First-principles data

crystal; space group; functional; remark; mixing energy relative to Cu₄In₃Sn and Ag₄In₃Sn in the Pmm2 structure [meV/atom]
Cu₂Ag₂In₃Sn; Pmm2, no. 25; RPBE; doubtful: it includes the strain energy of another functional's geometry; 26.81